DFT results

compound & symmetry & case & theory & remark & result \\
\hline
Si8C2Sn5Ge & Amm2 & - & PET-OMAD-S (machine-learned potential) & doubtful: the cell and its end members may not have kept one structure & energy of mixing from Si4CGe3 and Si4CSn3 in the Pmm2 structure 24.43 meV/atom \\
KNiCl3 & C2/m & - & HSE06 hybrid DFT & doubtful: the run may have ended in a false, metastable or unconverged electronic or spin state & calculated band gap 0.98 eV \\
Pb3SnS4 & Amm2 & neutral Sn-on-S antisite (next to 3 Pb and 2 Sn), 24-atom cell & r²SCAN+rVV10 & - & net spin moment of the cell 1.925 μB; largest spin moment on one atom 0.341 μB \\
CuAs2Se & P3m1 & ultrathin sheet, 1 layer thick & r2SCAN meta-GGA & - & calculated band gap 0.00 eV \\
ZrHf3S2Se6 & P3m1 & P-on-S substitution (site 1 of 2), site fraction 1/8 & r²SCAN+D3(BJ) & - & substitution energy 2.76 eV \\
CuPd3O6 & R3 & - & BEEF-vdW & - & density of states within about 0.4 eV of the Fermi level 0.542 states/eV per atom \\
Sn2ZnGd & P4/nmm & (101)-oriented surface, slab thickness = 11.9 Å & MACE-MPA-0 (machine-learned potential) & - & surface energy 0.74 J/m² \\
Al7NiRu6 & R-3 & Hg-on-Al substitution (next to 2 Ni and 6 Ru), site fraction 1/14 & TM & doubtful: it includes the strain energy of another functional's geometry & substitution energy 3.06 eV \\